| Compound | Space group | System | Method | Result |
|---|---|---|---|---|
| monoclinic GeTaSe4 | Pm, #6 | - | r2SCAN+rVV10 | density 6.45 g/cm³; energy above competing phases 42 meV/atom; cohesive energy 4.45 eV/atom; states at Fermi level 0.14 per eV per atom |
| GaGeTe | R-3m | - | r2SCAN+rVV10 | volume 27.7 Å³ per atom |
| tetragonal LiZn2FeTe4 | I-42m, #121 | - | r2SCAN+rVV10 | shear modulus 15 GPa; Young's modulus 41 GPa |
| Cu2O(SO4) | C2/c | - | r2SCAN+U | largest altermagnetic splitting 0.36 eV; mean altermagnetic splitting 0.067 eV; lead of the best altermagnetic order over the best other 4.9 meV per magnetic atom |
| orthorhombic Ba2Bi2OSe4 | Pnma, #62 | - | r2SCAN | density 6.12 g/cm³; energy above competing phases 23 meV/atom; cohesive energy 3.89 eV/atom |
| tetragonal Ti3Mn4Ru2Ge3 | I4/mmm, #139 | double counting: fixed, bands: r2scan, kelvin: 600 | r2SCAN+DMFT at 600 K with a fixed double counting | magnetic ions' share of the states at the poorer edge of the gap by DMFT, taken as 0 if there is no gap or a wide band sets it 0.00 % |
| CrHfNSe2 | C2/m | - | r2SCAN+rVV10 | formation energy -1.34 eV per atom |
| YBiHfO5 | P21/c | - | r2SCAN+rVV10 | density 8.21 g/cm³; energy above competing phases 56 meV/atom; cohesive energy 6.54 eV/atom |